harmonic transition-state theory on r²SCAN+rVV10//rev-vdW-DF2 gives the reaction ZrHF3* → ZrF3* + H* on Al-terminated D023-ZrAl3(110) (remark: the same calculation in rev-vdW-DF2 missed its lab check on barriers) a log10 k_fwd (s⁻¹) at 200 °C of 5.8, a log10 k_fwd (s⁻¹) at 300 °C of 7.2, a log10 k_fwd (s⁻¹) at 400 °C of 8.3 and a log10 of the backward rate constant in site⁻¹ s⁻¹ at 300 °C and unit coverages of 11.3.
RPBE//rev-vdW-DF2 gives the reaction Ir(EtCp)(chd)* → Ir(chd)* + (EtCp)* on Ir(211) precovered with 1.6 (EtCp) per nm² (1.82 nm² cell, chd: 1,3-cyclohexadiene) (remark: the barrier may be far too high, as the path may not begin at the reactant's lowest pose; it binds differently on the clean surface) a TS energy shift, covered minus clean surface, gas-referenced of 3.95 eV.
r2SCAN gives an O atom (bonded to 2 Ga and 1 Zn; to 2 Ga and 2 Zn without the defect; 2.67 Å from the defect) at an O vacancy holding two H (charge 0; as two H on metals; the missing O was bonded to 2 Ga and 1 Zn; nearest metals Ga at 1.7 Å, Zn at 2.6 Å, Ga at 2.6 Å, Ga at 3.1 Å and Ga at 3.1 Å) in In-Ga-Zn oxide (amorphous, 1:2:1 metal atomic ratio) (remark: such values missed their lab check; a learned potential made the glass; includes a lasting rearrangement of the glass) a ¹⁷O quadrupole coupling C_Q (eQV_zz/h) of -4.20 MHz and a η_Q of 0.73.
optB88-vdW//rev-vdW-DF2 gives CH2CHCH adsorbed on (110)-oriented, Al/Rh-terminated RhAl after prior adsorption of 5.9 Al(CH3) per nm² (cell cross-section 1.01 nm^2) (remark: the same calculation in rev-vdW-DF2 missed its lab check on clean surfaces; the layer rearranges into a higher form than its reference, and a lower one may exist; an adsorbed state may be short-lived) a formation energy referenced to gas-phase CH4 and H2 of 4.75 eV and a ΔΔE_ads vs. clean surface (positive = weaker binding) of 1.49 eV.
ωB97M-V/SMD//B3LYP-D4 predicts that the third intermediate in the aqueous cleavage of the Si-N bond of Si(NHSiH3)F2-NHSiH3 (a cluster model of silicon nitride) by H2F3⁻ (3 further explicit waters, etchant at 1 mol/L, associative path; at this point: adduct) has a WBI(Si–N_leaving) of 0.59, a partial charge on the central Si from IAO population analysis of 1.92 e and an IAO charge on the leaving N of -1.15 e.
rev-vdW-DF2 gives the reaction CH3CH2OH* + O* → CH3CH2O* + OH* on Ru(0001) precovered with 9.8 O per nm² (1.02 nm² cell) (remark: this method missed its lab check on clean surfaces' barriers) a reverse barrier referenced to the products adsorbed separately of 0.14 eV and a TS energy shift, covered minus clean surface, gas-referenced of 0.49 eV.
rev-vdW-DF2//r²SCAN+rVV10 gives the reaction O-H* + SiCl4 → O-SiCl3* + HCl (first ligand exchange) on OH/H-terminated Ge(100)-(2×1), one of each per dimer, with all OH groups on the same side of the dimer row (periodic surface cell, 1.28 nm²) (remark: r2SCAN+rVV10 missed its lab check on barriers) an E_a (relative to the adsorbed state) of 0.40 eV, a saddle-point energy relative to the separated reactants of -0.09 eV, a ΔE‡_rev (adsorbed products) of 0.79 eV and an overall barrier height, largest energy difference between any state and a later, higher one, counting desorption of 0.40 eV.
r²SCAN+rVV10 on rescaled r²SCAN geometries predicts that O trapped at a vacancy of N in Nb2N (space group P-31m) (the lowest of the inequivalent N sites, O next to 6 Nb, including the vacancy's formation, O taken from O2 gas, removed N referred to the pure element) (remark: not checked against measurements) has an energy of solution ΔE_sol (ZPE not included) of -0.73 eV and a zero-point-corrected dissolution energy (zero-point term from r²SCAN) of -0.70 eV.
r2SCAN gives Zn_In-F_O in cubic diindium trioxide (minimum-energy configuration at every charge state) (remark: the supercell may bias an open shell's anisotropy; not checked against measurements) an algebraically smallest eigenvalue of P_ij, the elastic dipole tensor, in the +1 charge state with E_F at the valence-band edge (positive if the crystal expands) of -6.7 eV, a middle principal elastic dipole moment at charge +1, Fermi level at VBM (sign convention: positive expands the crystal) of -3.2 eV and a largest principal value of the elastic dipole tensor in charge state +1 with the Fermi level at the VBM (positive for lattice expansion) of -0.8 eV.
ωB97M-V/SMD//B3LYP-D4 gives OH⁻-mediated Si–N bond breaking in the Si(OH)3-NH2 cluster model of silicon nitride in water (6 additional explicit H₂O, etchant at 1 mol L⁻¹, associative reaction path) (remark: this method missed its lab check) a G_rel of the reactant complex (RC) at 25 °C, with the infinitely separated reactants set to zero of -16.0 kJ mol⁻¹, a relative Gibbs free energy of TS1 (Si-O bond forming and 2 H transfers, 25 °C, separated reactants set to zero) of 33.5 kJ mol⁻¹, a relative Gibbs energy of the intermediate adduct (25 °C, separated reactants taken as zero) of -12.5 kJ mol⁻¹, a Gibbs energy of the Si–N cleavage transition state (TS2) at 25 °C measured from the reactants at infinite separation of -10.6 kJ mol⁻¹ and a ΔG_PC relative to isolated reactants (T = 25 °C) of -62.3 kJ mol⁻¹.
r²SCAN+rVV10 predicts that oxygen vacancy near the a-Al2O3/a-SiO2 interface (2.1 Å into the amorphous Al2O3 from interface 1, total charge 0, reaction: the O vacancy + H2 → 2 H on its cations) (remark: one path at one site in one model; not checked against measurements) has a reaction energy of -1.76 eV.
transition-state theory on PBEsol gives a single adatom of Ir at a step of type A (square microfacet) on Pd(111) (remark: the same calculation in r2SCAN+rVV10 missed its lab check on barriers; the adatom is metastable, as it's lower once it enters or rearranges the surface; functionals disagree on its spin) a per-path rate constant for hopping along the foot of the step at 25 °C of 0.012 s⁻¹, a per-path rate constant for hopping along the foot of the step at 100 °C of 9.4 s⁻¹, a per-path rate constant for hopping along the foot of the step at 250 °C of 19000 s⁻¹ and a per-path rate constant for hopping along the foot of the step at 400 °C of 1.3e+06 s⁻¹.
rev-vdW-DF2 gives the band of the bend of SH bonded to Mo (one mode per cell) at the reacting site after the step O-MoOCl3* + H2S → O-MoOCl2(SH)* + HCl (earlier: MoOCl4 binds at O-H and loses Cl as HCl) on OH-terminated α-cristobalite SiO2(101) with 4.9 single Si-OH groups per nm² (supercell cross-section 1.6 nm²) (remark: not checked against measurements; the product may have lower forms; less sure, as it couples to atoms that were held) an IR intensity per cell with the field normal to the surface of 1.5 km/mol.
rev-vdW-DF2 predicts that the reaction Ni(Me-amd)2* → Ni(Me-amd)* + Me-amd* on Al-terminated NiAl(100) (Me-amd: N,N'-dimethylacetamidinate) (remark: this method missed its lab check) has a barrier height from the adsorbed reactant to the transition state of 0.22 eV and a transition-state energy relative to the gas-phase reactant of -6.10 eV.
binary-encounter-Bethe (BEB) theory on G0W0 levels//ωB97X-D3(BJ) gives gaseous ZrCl2(NH2)2 (name: diamidodichlorozirconium) (remark: not checked against measurements) a total electron-impact ionization cross section Q_ion(100 eV) of 16.6 Å², a total electron-impact ionization cross section Q_ion(200 eV) of 13.0 Å², a total electron-impact ionization cross section Q_ion(500 eV) of 7.56 Å² and a total electron-impact ionization cross section Q_ion(1000 eV) of 4.56 Å².
LAK on r²SCAN geometries predicts that a Ga atom (with a share of the trapped electrons; neighbours O at 1.90, 1.91, 1.97 and 2.34 Å; nearest metal Ga at 2.65 Å; 1.53 Å from the defect) at an O vacancy (charge 0; the missing O was bonded to 3 Ga; nearest metals Ga at 1.5 Å, Ga at 1.6 Å, Ga at 2.2 Å, Ga at 3.1 Å and Zn at 3.5 Å) in amorphous Ga-Zn oxide (Ga:Zn = 5:1) (remark: such values missed their lab check; a learned potential made the glass) has a ⁷¹Ga QCC (C_Q) of 20.2 MHz and a η_Q of 0.51.
r²SCAN+rVV10 gives an O atom (bonded to C; one of 3 alike) of intact adsorbed dicobalt hexacarbonyl tert-butylacetylene on bare monoclinic ZrO2(-111) (coverage 0.75 per nm²) (remark: at best metastable, as a reacted form is lower) a r(O-C) of 1.16 angstrom and a height above the topmost non-hydrogen atom of the adsorbate-free surface of 1.7 angstrom.
rev-vdW-DF2 gives the band of the symmetric N-H stretch of weakly hydrogen-bonded NH2 bonded to Ga (one mode per cell) at the reacting site after the step N-H* + HfCl4 → N-HfCl3* + HCl on GaN(10-10), with one NH2 on each top Ga and one H on each top N (1.0 nm² cell) (remark: not checked against measurements; the product may have lower forms) an IR intensity per cell with the field normal to the surface of 7.3 km/mol.
r2SCAN predicts that an In atom (bonded to 6 O; 3.32 Å from the defect) at an O vacancy (charge +2; the missing O was bonded to 1 In and 2 Ga; nearest metals Ga at 1.8 Å, In at 2.1 Å, Ga at 2.6 Å, Ga at 3.2 Å and In at 3.3 Å) in amorphous In-Ga oxide (In:Ga = 1:2) (remark: not checked against measurements; a learned potential made the glass; includes a lasting rearrangement of the glass; without the cell's charged background, about 0.2 eV higher per unit of positive charge; with the core hole its sign may differ) has an initial-state ΔBE(In 1s) vs. the In mean in the defect-free film of -0.04 eV and a change in the atom's initial-state In 1s binding energy on introducing the defect of 0.00 eV.
PBEsol gives zirconium(III) nitride (ZrN) (space group Fm-3m, #225) (uniaxial tension along [100] superimposed on a constant hydrostatic pressure of 4 GPa, other stress components relaxed, stress and strain relative to the hydrostatic state) a Cauchy stress at 1% tensile strain of 5.38 GPa, a Cauchy stress at 2.5% tensile strain of 12.5 GPa, a Cauchy stress at 5% tensile strain of 22.0 GPa and a Cauchy stress at 7.5% tensile strain of 28.9 GPa.
RPBE ΔSCF on r²SCAN+rVV10 geometries predicts that a surface Rh atom (bonded to H and 9 Rh, and to C and Pt of the adsorbate; 0.1 Å above the adsorbate-free surface's top heavy atom) beside intact adsorbed Pt(MeCp)Me3 on bare Rh(111) surface (θ = 1.01 nm⁻²) (remark: its lab check passed, but had no case like this; partly dissociated, with a bond stretched by over 18%) has a Rh 3d5/2 binding energy (referenced to the Fermi level, calibrated to one measured line) of 307.12 eV and a Rh 3d5/2 CLS relative to the substrate component of -0.10 eV.
r²SCAN+rVV10 gives the band of the rock of CH3 bonded to C (mixed with the C-C stretch of CH3 bonded to C; the 3rd highest in wavenumber of 3 such; 2 modes per cell) at the reacting site before the step O-SiH2(NHtBu)* + H2O → O-SiH2(OH)* + tBuNH2 (earlier: SiH2(NHtBu)2 binds at O-H and loses NHtBu as tBuNH2) on OH-terminated amorphous InGaZnO4 (6.9 OH nm⁻²) (supercell cross-section 1.2 nm²) (remark: such values missed their lab check in r2SCAN+rVV10; one small patch, and a learned potential made the glass) a lowest harmonic normal-mode frequency within the band of 938 cm-1 and a harmonic wave number of the uppermost mode in the band of 966 cm-1.
rev-vdW-DF2 gives the reaction Ti(N(CH3)2)2Cl2* + H* → Ti(N(CH3)2)Cl2* + HN(CH3)2* on Si/Ti-terminated Ti5Si3(0001) (remark: this method puts whole depositions too far uphill; the program warned about an electronic state) a reaction energy E_rxn, non-interacting separate adsorbates of 0.63 eV.
r²SCAN on r²SCAN+rVV10 geometries gives a Ta atom (in C8H24N4Ta; bonded to 4 N, and to 2 O of the surface) of the adsorbed product of the step O-H* + Ta(NMe2)5 → O-Ta(NMe2)4* + HNMe2 on hydroxylated monoclinic HfO2(-111) slab carrying 2.3 terminal OH groups, 2.3 bridging OH groups and 2.3 H2O molecules per square nanometer of surface (θ = 0.76 nm⁻²) (remark: the product may have lower forms) an initial-state Bader charge of Ta (no core hole) of 2.73 e, a Bader charge of Ta with the core hole (hole charge included) of 2.47 e and a number of electrons gained by the adsorbate on core-hole formation from Bader analysis, which overestimates the charge transfer of 0.42.
PBEsol gives Zn/Sn co-substituted wurtzite AlN with cation-site fractions of 12.5% Zn and 12.5% Sn (zero external stress, single Al36Zn6Sn6N48 SQS cell, concerted ferroelectric switching via layered hexagonal geometry) (remark: the same calculation in r2SCAN+rVV10 missed its lab check; real films switch at far lower fields) an E_c (intrinsic, max. path slope, forward) of 27.3 MV/cm and a backward-switching intrinsic E_c, from the steepest gradient of the energy–polarization path of 26.4 MV/cm.
r²SCAN-D4/SMD//B3LYP-D4 gives the SiON wet-etch step in which H3PO4 cleaves the Si-O bond of the model cluster Si(OSiH3)2(NH2)-OSiH3 in water (plus 3 explicit H2O, etchant conc. 1 M, proceeding associatively on a path other than the lowest found) (remark: this method missed its lab check; rough, as a constrained structure stands in for a saddle) a ΔG‡ at 25 °C (maximum rise in G from the reactants or any prior minimum) of 50.5 kJ mol⁻¹.
rev-vdW-DF2 predicts that the band of the C-C stretch of CH3 bonded to C (the highest in wavenumber of 3 such; 3 modes per cell) at the reacting site after the step Si-H* + Hf(NEt2)4 → Si-Hf(NEt2)3* + HNEt2 on Si(100)-(2×1)-H phase with all dimers doubly occupied as H–Si–Si–H (supercell cross-section 1.2 nm²) (remark: the product may have lower forms) has an average length of the stretching bonds of 1.527 angstrom.
r2SCAN predicts that interstitial H in amorphous In-Mg oxide (In:Mg = 5:1) (charge -1, with H bonded to In at 1.90 Å, In at 1.97 Å, In at 2.29 Å, and 2.40 Å from the nearest O) (remark: a learned potential made the glass; this method's wavenumbers just missed their lab check) has an ω_max of H (harmonic) of 1422 cm-1 and a Bader atomic charge of H of -0.46 e.
HSE06 on r²SCAN geometries predicts that crystalline AlAs (F-43m) containing 6.25 Sn_Al impurities per hundred Al sites (1.4×10²¹ cm⁻³) (periodic neutral impurities, r2SCAN lattice of the undoped host, spin-orbit coupling neglected) (remark: this method missed its lab check) has a calculated ΔE_g on doping (host-like band edges) of -0.050 eV.
HSE06 gives an H-decorated As vacancy near the Al2O3 interface on the As-terminated GaAs(001) surface (at a depth of 0.7 Å in GaAs, measured from interface 1 between its upper As-terminated (001) face and Al2O3) (remark: one site in one model; a metastable level; the glass itself may hold the carrier; its depth differs with its charge; this method missed its lab check) an ε(+2/+1) − E_VBM, GaAs of 0.62 eV.
HSE06 predicts that La,Sc-codoped polar orthorhombic (Pca2_1) ZrO2 with La on 6.25% and Sc on 6.25% of the cation sites and compensating vacancies on 3.12% of the O sites (cell and ions relaxed to zero stress, single Zr28La2Sc2O62 SQS cell) (remark: not checked against measurements; a more distorted form of the stress-free polar phase is lower) has an ε_∞ (mean) of 4.57.
r²SCAN+rVV10 predicts that the etch step *TiF + *O + HF(g) + HF(g) → *TiF-F + *O-H + HF(g), where F is shared with Ti (HF splitting its H-F bond over TiF and O, with a second HF as the proton's relay) on fluorinated anatase TiO2(101), with 5.2 terminal F and 5.2 bridging F per nm² (at a site with one Ti that starts bonded to O at 1.86, O at 1.93, O at 1.93, O at 1.96, O at 2.00 and F at 1.98 Å, 1.16 nm² cell) has a zero-point energy term ΔZPE in the reaction barrier from the adsorbed state of -0.08 eV, a zero-point vibrational energy (ZPVE) contribution to the transition state energy relative to isolated reactants of 0.06 eV, a ΔE_ZPE (coadsorption of both molecules, before reaction) of 0.14 eV and a ZPE contribution to the overall reaction energy (reactants and products both separated) of 0.15 eV.